Calculated properties

Crystal & Space group & Method & Result \\
\hline
Cu$_{2}$BeSiSe$_{4}$ & Pc & DFT (r2SCAN) & frequency shift per unit pressure of the highest Gamma-point phonon 9.84 cm⁻¹ per GPa; mode Grüneisen parameter γ$_{i}$ for the highest zone-centre optical mode 1.48; pressure-induced shift rate of the highest-frequency Raman peak 9.84 cm⁻¹ per GPa; lowest Grüneisen coefficient of Brillouin-zone-centre vibrations with frequencies exceeding 50 cm⁻¹ -0.64; bulk modulus under hydrostatic pressure 75 GPa; highest Γ-point phonon frequency without LO–TO splitting 500 1/cm \\
Tl$_{2}$Ca$_{2}$O$_{5}$ & Cmcm & DFT (r2SCAN) & frequency shift per unit pressure of the highest Gamma-point phonon 6.41 cm⁻¹ per GPa; mode Grüneisen parameter γ$_{i}$ for the highest zone-centre optical mode 1.47; pressure-induced shift rate of the highest-frequency Raman peak 6.41 cm⁻¹ per GPa; lowest Grüneisen coefficient of Brillouin-zone-centre vibrations with frequencies exceeding 50 cm⁻¹ 0.55; bulk modulus under hydrostatic pressure 119 GPa; highest Γ-point phonon frequency without LO–TO splitting 520 1/cm \\
Ba$_{2}$Sc$_{2}$O$_{5}$ & Pbam & DFT (r2SCAN) & frequency shift per unit pressure of the highest Gamma-point phonon 5.38 cm⁻¹ per GPa; mode Grüneisen parameter γ$_{i}$ for the highest zone-centre optical mode 0.80; dω/dP of the highest-frequency Raman mode 5.38 cm⁻¹ per GPa; lowest Grüneisen coefficient of Brillouin-zone-centre vibrations with frequencies exceeding 50 cm⁻¹ -0.10; bulk modulus under hydrostatic pressure 108 GPa; highest Γ-point phonon frequency without LO–TO splitting 724 1/cm \\
CaBeGe & P6$_{3}$/mmc & DFT-PBEsol & frequency shift per unit pressure of the highest Gamma-point phonon 9.13 cm⁻¹ per GPa; mode Grüneisen parameter γ$_{i}$ for the highest zone-centre optical mode 1.20; pressure-induced shift rate of the highest-frequency Raman peak 9.13 cm⁻¹ per GPa; lowest Grüneisen coefficient of Brillouin-zone-centre vibrations with frequencies exceeding 50 cm⁻¹ 0.40; bulk modulus under hydrostatic pressure 61 GPa; highest Γ-point phonon frequency without LO–TO splitting 465 1/cm \\
Ni$_{3}$Ge$_{2}$ & Pnma & DFT (r2SCAN) & frequency shift per unit pressure of the highest Gamma-point phonon 3.62 cm⁻¹ per GPa; mode Grüneisen parameter γ$_{i}$ for the highest zone-centre optical mode 1.81; pressure-induced shift rate of the highest-frequency Raman peak 3.62 cm⁻¹ per GPa; lowest Grüneisen coefficient of Brillouin-zone-centre vibrations with frequencies exceeding 50 cm⁻¹ 1.19; bulk modulus under hydrostatic pressure 172 GPa; highest Γ-point phonon frequency without LO–TO splitting 344 1/cm \\
TiPt$_{6}$Sn & Fm$\bar{3}$m & DFT (r2SCAN) & frequency shift per unit pressure of the highest Gamma-point phonon 2.10 cm⁻¹ per GPa; mode Grüneisen parameter γ$_{i}$ for the highest zone-centre optical mode 2.59; lowest Grüneisen coefficient of Brillouin-zone-centre vibrations with frequencies exceeding 50 cm⁻¹ 2.03; bulk modulus under hydrostatic pressure 239 GPa; highest Γ-point phonon frequency without LO–TO splitting 194 1/cm \\
Ba$_{3}$Y$_{4}$O$_{9}$ & R3 & DFT-PBEsol & frequency shift per unit pressure of the highest Gamma-point phonon 7.87 cm⁻¹ per GPa; mode Grüneisen parameter γ$_{i}$ for the highest zone-centre optical mode 1.36; pressure-induced shift rate of the highest-frequency Raman peak 7.87 cm⁻¹ per GPa; lowest Grüneisen coefficient of Brillouin-zone-centre vibrations with frequencies exceeding 50 cm⁻¹ 0.54; bulk modulus under hydrostatic pressure 112 GPa; highest Γ-point phonon frequency without LO–TO splitting 647 1/cm \\
Ir4Pt4BeSi3 & P-43m & DFT (r2SCAN) & frequency shift per unit pressure of the highest Gamma-point phonon 3.93 cm⁻¹ per GPa; mode Grüneisen parameter γ$_{i}$ for the highest zone-centre optical mode 2.10; pressure-induced shift rate of the highest-frequency Raman peak 3.93 cm⁻¹ per GPa; lowest Grüneisen coefficient of Brillouin-zone-centre vibrations with frequencies exceeding 50 cm⁻¹ 0.68; bulk modulus under hydrostatic pressure 248 GPa; highest Γ-point phonon frequency without LO–TO splitting 465 1/cm \\
IrGe & Pnma & DFT (r2SCAN) & frequency shift per unit pressure of the highest Gamma-point phonon 1.73 cm⁻¹ per GPa; mode Grüneisen parameter γ$_{i}$ for the highest zone-centre optical mode 1.20; pressure-induced shift rate of the highest-frequency Raman peak 1.75 cm⁻¹ per GPa; lowest Grüneisen coefficient of Brillouin-zone-centre vibrations with frequencies exceeding 50 cm⁻¹ 1.20; bulk modulus under hydrostatic pressure 182 GPa; highest Γ-point phonon frequency without LO–TO splitting 263 1/cm \\
V$_{2}$Mo$_{2}$Fe$_{2}$Si$_{5}$ & Ibam & DFT (r2SCAN) & frequency shift per unit pressure of the highest Gamma-point phonon 4.98 cm⁻¹ per GPa; mode Grüneisen parameter γ$_{i}$ for the highest zone-centre optical mode 1.89; pressure-induced shift rate of the highest-frequency Raman peak 4.98 cm⁻¹ per GPa; lowest Grüneisen coefficient of Brillouin-zone-centre vibrations with frequencies exceeding 50 cm⁻¹ 1.10; bulk modulus under hydrostatic pressure 203 GPa; highest Γ-point phonon frequency without LO–TO splitting 534 1/cm \\
Mo2Mn3Ge3 & P63/mcm & DFT (r2SCAN) & frequency shift per unit pressure of the highest Gamma-point phonon 4.60 cm⁻¹ per GPa; mode Grüneisen parameter γ$_{i}$ for the highest zone-centre optical mode 2.14; pressure-induced shift rate of the highest-frequency Raman peak 3.56 cm⁻¹ per GPa; lowest Grüneisen coefficient of Brillouin-zone-centre vibrations with frequencies exceeding 50 cm⁻¹ 0.48; bulk modulus under hydrostatic pressure 145 GPa; highest Γ-point phonon frequency without LO–TO splitting 312 1/cm \\
TiRhPt6BeSi & I4mm & DFT (r2SCAN) & frequency shift per unit pressure of the highest Gamma-point phonon 4.19 cm⁻¹ per GPa; mode Grüneisen parameter γ$_{i}$ for the highest zone-centre optical mode 2.11; pressure-induced shift rate of the highest-frequency Raman peak 4.19 cm⁻¹ per GPa; lowest Grüneisen coefficient of Brillouin-zone-centre vibrations with frequencies exceeding 50 cm⁻¹ 1.64; bulk modulus under hydrostatic pressure 233 GPa; highest Γ-point phonon frequency without LO–TO splitting 463 1/cm \\